Compound  Space group  Case  Theory  Remark  Result
wurtzite AlN  -  gallium incorporated on the aluminum sublattice paired with yttrium incorporated on the aluminum sublattice, charge 0, atom: N with 2 Al at 1.86 Å, 1 Ga at 1.93 Å and 1 Y at 2.19 Å, 1.9 Å from the defect  HSE06 ΔSCF on r2SCAN geometries  such values missed their lab check  N 1s BE shift vs. pristine crystal -0.35 eV
hydroxylated monoclinic HfO₂(1̄11) surface (2.3 terminal OH/nm², 2.3 bridging OH/nm²)  -  N atom (in C6H18N3Sn; bonded to 2 C and Sn, and to Hf of the surface; one of 2 alike) of the adsorbed product of the step O-H* + Sn(NMe2)4 → O-Sn(NMe2)3* + HNMe2, at a coverage of 0.76/nm²  r2SCAN ΔSCF on r2SCAN+rVV10 geometries  not checked against measurements; the product may have lower forms  shift in N 1s binding energy from that of N bonded to 2 C and Sn in tetrakis(dimethylamido)tin(IV) vapour 0.05 eV; N 1s core-level shift in the initial-state approximation, referenced to N bonded to 2 C and Sn in gaseous tetrakis(dimethylamino)tin 1.32 eV; final-state component of the N 1s XPS shift relative to N with 2 C and Sn neighbors in gaseous tetrakis(dimethylamido)tin -1.27 eV
clean TiN(100) surface  -  N atom (bonded to 2 C and Hf, and to Ti of the surface; one of 3 alike) of intact adsorbed Hf(NEtMe)4, at a coverage of 0.56/nm²  r2SCAN ΔSCF on r2SCAN+rVV10 geometries  not checked against measurements; the hole is probably overscreened in this small cell  core-level N 1s binding-energy shift (relative to N bonded to 2 C and Hf in gaseous Hf(NEtMe)4, after adding the adsorbate-free surface's work function) -0.86 eV; final-state (screening) part of the N 1s shift (relative to N bonded to 2 C and Hf in gaseous Hf(NEtMe)4, after adding the adsorbate-free surface's work function) -1.81 eV
bare Al(111)  -  N atom (in H3N2; bonded to H and N, and to 2 Al of the surface) of the adsorbed product of the step N2H4 → NHNH2* + H* (N2H4 dissociates at a bond to H), coverage 0.91 per nm²  RPBE ΔSCF on r2SCAN+rVV10 geometries  not checked against measurements; the product may have lower forms  E_B(N 1s) + Φ(adsorbate-free surface) − E_B(N 1s, N bonded to 2 H and N in N₂H₄ gas) -2.10 eV
β-Si₃N₄ (0001) with surface densities of 6.0 nm⁻² for NH₂ and 6.0 nm⁻² for NH  -  N atom (in Cl3H5HfN3Ti; bonded to 2 H and Hf; donating an H bond to N) of the adsorbed product of the step Hf-N-H* + TiCl4 → Hf-N-TiCl3* + HCl (earlier: HfCl4 binds at N-H and loses Cl as HCl, then NH3 replaces the grafted group's Cl with NH2, releasing HCl (three times)), at a coverage of 0.67/nm²  r2SCAN ΔSCF on r2SCAN+rVV10 geometries  not checked against measurements; the product may have lower forms  ΔBE(N 1s) vs. gas-phase NH₃ (reference N bonded to 3 H) -4.50 eV; initial-state contribution to the nitrogen 1s chemical shift from nitrogen with 3 bonded hydrogen neighbours in NH₃ vapour -1.64 eV; core-hole screening part of the N 1s CLS relative to N coordinated to 3 H in an isolated NH₃ molecule -2.86 eV
Ru(0001)-(1×1)-H with H in all fcc hollows  -  N atom (bonded to H, C and Si; one of 2 alike) of intact adsorbed SiH2(NHtBu)2, at a coverage of 0.63/nm²  PBEsol ΔSCF on r2SCAN+rVV10 geometries  not checked against measurements; at best metastable, as a reacted form is lower  core-level N 1s binding-energy shift (relative to N bonded to H, C and Si in gaseous SiH2(NHtBu)2, after adding the adsorbate-free surface's work function) -0.71 eV
fully strained Al₀.₂₅Ga₀.₇₅N epilayer on GaN(0001)  -  N atom (bonded to 1 H at 1.00 Å and 3 Ga at 1.96 Å; bonded to the added H; 1.4 Å into the GaN from the interface at the Ga face (0001) of GaN) at interstitial H (charge +1; 2.4 Å into the GaN from the interface at the Ga face (0001) of GaN) in a stack  r2SCAN ΔSCF on HSE06 geometries  atoms' shifts narrowly missed their lab check; one small model of the interface; the alloy is an ordered stand-in  N 1s core-level shift relative to the mean binding energy inside defect-free GaN 1.31 eV
Si3N4 on the polar faces of Al0.25Ga0.75N  -  N atom (bonded to 2 Si at 1.72 to 1.77 Å and 1 Ga at 1.96 Å; 0.0 Å from the defect's centre; 1.3 Å into the amorphous Si3N4 from the interface at the metal face (0001) of Al0.25Ga0.75N) at an N dangling bond (backed by two Si and one Ga) (charge -1; 1.3 Å into the amorphous Si3N4 from the interface at the metal face (0001) of Al0.25Ga0.75N) in a stack  PBEsol ΔSCF on HSE06 geometries  atoms' shifts narrowly missed their lab check; one small model of the interface; includes this model's interface dipole  N 1s core-level shift relative to the mean binding energy inside defect-free Al₀.₂₅Ga₀.₇₅N -0.68 eV; initial-state part of ΔE_B(N 1s) w.r.t. the mean E_B of interior sites in Al₀.₂₅Ga₀.₇₅N with the defect absent -0.97 eV; N 1s core-level shift due to final-state screening, measured from the interior average of the Al₀.₂₅Ga₀.₇₅N with the defect absent 0.29 eV
hydroxyl-covered anatase TiO₂(001) with a terminal OH density of 4.7 × 10¹⁴ cm⁻²  -  N atom (bonded to 2 N, and to Ti of the surface) of intact adsorbed benzotriazole, at a coverage of 0.78/nm²  HSE06 ΔSCF on r2SCAN+rVV10 geometries  not checked against measurements; the real surface's full reconstruction is left out  core-level N 1s binding-energy shift (relative to N bonded to 2 N in gaseous benzotriazole) 0.28 eV
SiO₂ on the polar planes of GaN  -  N atom (bonded to 4 Ga at 1.89 to 2.01 Å; 2.8 Å from the defect's centre; 1.4 Å into the GaN from the interface at the Ga face (0001) of GaN) at an O vacancy with added F (charge 0; spin moment 1 μB; 1.0 Å into the amorphous SiO2 from the interface at the Ga face (0001) of GaN) in a stack  r2SCAN ΔSCF on HSE06 geometries  atoms' shifts narrowly missed their lab check; one small model of the interface; the mean of any spin-split line  N 1s core-level shift (CLS) referenced to the same atom in the defect-free cell 0.18 eV
(2×1)-reconstructed Si₀.₅Ge₀.₅(100) with each dimer atom capped by a single Cl  -  N atom (in C8H24HfN4; bonded to 2 C and Hf, and to Si of the surface) of reacted Hf(NMe2)4 (turned into C8H24ClHfN4 (with Cl from the slab, on Si)), at a coverage of 0.82/nm²  r2SCAN ΔSCF on r2SCAN+rVV10 geometries  not checked against measurements; one random arrangement of the alloy; other products may be lower  N 1s binding energy shift relative to N bonded to 2 C and one Hf in gas-phase TDMAH 1.49 eV; initial-state N 1s binding energy shift (vs. N bound to 2 C and Hf in gaseous TDMAH) 3.18 eV; screening component of ΔE_B(N 1s) vs. N bound to 2 C and Hf in TDMAH vapor -1.69 eV
clean Co(0001)  -  N atom (bonded to H and 2 C, and to Co of the surface) of intact adsorbed HNMe2, at a coverage of 1.19/nm²  RPBE ΔSCF on r2SCAN+rVV10 geometries  not checked against measurements  core-level N 1s binding-energy shift (relative to N bonded to H and 2 C in gaseous HNMe2, after adding the adsorbate-free surface's work function) -0.18 eV
rhombohedral LaAlO₃  -  calcium incorporated on the lanthanum sublattice paired with nitrogen incorporated on the oxygen sublattice, charge +2, atom: N with 2 O at 1.51 Å, 1 Al at 1.84 Å, 1 Ca at 2.29 Å and 3 La at 3.17 to 3.24 Å, part of the defect  HSE06 ΔSCF on r2SCAN geometries  such values missed their lab check  N 1s XPS chemical shift vs. N on the O site (q = -1) 6.72 eV
α-cristobalite SiO₂(101) surface with 4.9 single silanol groups per nm²  -  N atom (in C4H13N2OSi; bonded to 2 C and Si; one of 2 alike) of the adsorbed product of the step O-SiH(NMe2)2* + H2O2 → O-Si(NMe2)2(OH)* + H2O (earlier: SiH(NMe2)3 binds at O-H and loses NMe2 as HNMe2), at a coverage of 0.61/nm²  PBEsol ΔSCF on r2SCAN+rVV10 geometries  not checked against measurements; the product may have lower forms  N 1s CLS (ref.: N bonded to 2 C and Si in SiH(NMe2)3 gas) 0.51 eV
hydroxylated wurtzite ZnO(10-10), with 3.0 terminal OH, 3.0 bridging OH and 3.0 H2O per nm²  -  N atom (in C6H18N3Zr; bonded to 2 C and Zr; one of 3 alike) of the adsorbed product of the step O-H* + Zr(NMe2)4 → O-Zr(NMe2)3* + HNMe2, coverage 0.75 per nm²  HSE06 ΔSCF on r2SCAN+rVV10 geometries  not checked against measurements; the product may have lower forms  ΔBE(N 1s) relative to N bound to 2 C and Zr in Zr(NMe2)4(g) -0.71 eV
TiN(001)/m-HfO₂(010)/TiN(001) stack with 7.5 extra O atoms per nm²  -  N atom (bonded to 6 Ti at 2.09 to 2.24 Å; 2.9 Å from the defect's centre; 4.4 Å into the electrode from the electrode's other outer plane) at O on N's site (4.4 Å into the electrode from the electrode's outer plane) in a stack  LAK ΔSCF on r2SCAN geometries  atoms' shifts narrowly missed their lab check; one small model of the interface  N 1s core-level shift (CLS) referenced to the same atom in the defect-free cell -0.12 eV
clean Pd(111)  -  N atom (in C6H18N3Ti; bonded to 2 C and Ti) of the adsorbed product of the step Ti(NMe2)4 → Ti(NMe2)3* + NMe2*, at a coverage of 0.95/nm²  r2SCAN ΔSCF on r2SCAN+rVV10 geometries  not checked against measurements; the product may have lower forms  N 1s binding energy shift with respect to N bound to 2 C and one Ti in gas-phase TDMAT (work function of the adsorbate-free surface added) 0.21 eV; initial-state part of the N 1s shift (relative to N bonded to 2 C and Ti in gaseous Ti(NMe2)4, after adding the adsorbate-free surface's work function) 2.07 eV; final-state (screening) part of the N 1s shift (relative to N bonded to 2 C and Ti in gaseous Ti(NMe2)4, after adding the adsorbate-free surface's work function) -1.86 eV
cubic InP  No. 216  nitrogen incorporated on the phosphorus sublattice paired with antisite phosphorus on the indium sublattice, charge 0, atom: N with 3 In at 2.12 Å, part of the defect  HSE06 ΔSCF on r2SCAN geometries  such values missed their lab check; one k-point can split like atoms by about 0.3 eV  N 1s XPS chemical shift vs. N on the P site (q = 0) -1.38 eV
clean W(110)  -  N atom (bonded to 3 C, and to W of the surface) of intact adsorbed NEt3, at a coverage of 0.88/nm²  RPBE ΔSCF on r2SCAN+rVV10 geometries  not checked against measurements  core-level N 1s binding-energy shift (relative to N bonded to 3 C in gaseous NEt3, after adding the adsorbate-free surface's work function) 0.60 eV
hydroxylated monoclinic ZrO2(-111), with 4.5 bridging OH per nm²  -  N atom (in C4H12HfN2; bonded to 2 C and Hf, and to Zr of the surface) of the adsorbed product of the step O-H* + O-Hf(NMe2)3* → (O)2Hf(NMe2)2* + HNMe2 (earlier: Hf(NMe2)4 binds at O-H and loses NMe2 as HNMe2), coverage 0.75 per nm²  PBEsol ΔSCF on r2SCAN+rVV10 geometries  not checked against measurements; the product may have lower forms  N 1s binding energy shift relative to N bonded to 2 C and one Hf in gas-phase TDMAH -0.35 eV
hydroxylated hexagonal La₂O₃(0001) surface at a coverage of 10.0 OH nm⁻²  -  N atom (in C4H13N2OTi; bonded to 2 C and Ti; one of 2 alike) of the adsorbed product of the step O-Ti(NMe2)3* + H2O → O-Ti(NMe2)2(OH)* + HNMe2 (earlier: Ti(NMe2)4 binds at O-H and loses NMe2 as HNMe2), at a coverage of 0.83/nm²  r2SCAN ΔSCF on r2SCAN+rVV10 geometries  not checked against measurements; one of several forms of this termination; the surface is metastable, as it has a lower form; the product may have lower forms; a little less sure, as it converged slowly  N 1s core-level shift (CLS) referenced to N bonded to 2 C and Ti in a free Ti(NMe2)4 molecule -1.56 eV; final-state (screening) part of the N 1s shift (relative to N bonded to 2 C and Ti in gaseous Ti(NMe2)4) -0.76 eV
Al₂O₃ layer on the (0001) surface of GaN  -  N atom (bonded to 3 Ga at 1.92 to 1.93 Å; 2.2 Å from the defect's centre; 6.1 Å into the GaN from the interface at the N face (000-1) of GaN) at a Ga vacancy (charge 0; spin moment 3 μB; 6.1 Å into the GaN from the interface at the Ga face (0001) of GaN) in a stack  r2SCAN ΔSCF on HSE06 geometries  atoms' shifts narrowly missed their lab check; one small model of the interface; the glass has partly ordered; the mean of any spin-split line  N 1s core-level shift relative to the mean binding energy inside defect-free GaN -1.21 eV
wurtzite GaN  No. 186  indium incorporated on the gallium sublattice paired with oxygen incorporated on the nitrogen sublattice, charge +1, atom: N with 3 Ga at 1.93 to 1.94 Å and 1 In at 2.09 Å, 2.1 Å from the defect  PBEsol ΔSCF on r2SCAN geometries  such values missed their lab check  N 1s BE shift vs. pristine crystal 0.32 eV
rock-salt MgO  -  nitrogen incorporated on the oxygen sublattice paired with titanium incorporated on the magnesium sublattice, charge +1, atom: N with 1 Ti at 1.82 Å and 5 Mg at 2.15 to 2.23 Å, part of the defect  PBEsol ΔSCF on r2SCAN geometries  such values missed their lab check  N 1s XPS chemical shift vs. N on the O site (q = -1) 2.58 eV
Si₃N₄ on the polar planes of GaN  -  N atom (bonded to 3 Ga at 1.81 to 1.89 Å; 2.7 Å from the defect's centre; 1.2 Å into the GaN from the interface at the N face (000-1) of GaN) at an N vacancy (charge +3; 3.3 Å into the GaN from the interface at the N face (000-1) of GaN) in a stack  r2SCAN ΔSCF on HSE06 geometries  atoms' shifts narrowly missed their lab check; one small model of the interface; a final state kept from drawing electrons into an empty level  N 1s core-level shift relative to the mean binding energy inside defect-free GaN 0.74 eV
Ir(111), with a quarter layer of O in fcc hollows (2×2)  -  N atom (bonded to 2 C and Si, and to Ir of the surface) of intact adsorbed SiH3(NMe2), coverage 0.98 per nm²  PBEsol ΔSCF on r2SCAN+rVV10 geometries  not checked against measurements; at best metastable, as a reacted form is lower  core-level N 1s binding-energy shift (relative to N bonded to 2 C and Si in gaseous SiH3(NMe2), after adding the adsorbate-free surface's work function) 0.48 eV